Calculated properties

Calculations on aluminum incorporated on the tin sublattice (site 2 of 4) in a sheet of HfSn₄SSe₉ (with 12.5% aluminum) with HISS (remark: doubtful) yield a workfunction of 6.73 eV.

With HSE06, we obtain for the (101) Ti₄FeNi surface (P4/mmm) (slab thickness = 11.3 Å) a workfunction of 3.30 eV.

With PBEsol, we obtain for the (112̄0) CaVB₄ surface (P6/mmm) (slab thickness = 6.1 Å) a workfunction of 3.64 eV.

With PBEsol, we obtain for a thin (101̄1)-oriented layer of Au₃SnBi₃ (slab thickness of about 14 Å, surface indexed in the ordered cell) a workfunction of 4.07 eV.